With LDA, we obtain for MgO3Zn2 [P3m1, no. 156] (remark: doubtful: it includes the strain energy of another functional's geometry) a formation energy per atom of -2.17 eV atom⁻¹.